DFT results

| Compound | Space group | System | Method | Elastic strain energy [meV per atom] | Average in-plane normal stress (+ tensile, − compressive) [GPa] |
|---|---|---|---|---|---|
| Ca3SiO | Imma | ε_biax = -1.5% in the (010) plane | GAM | 4.502 | -2.123 |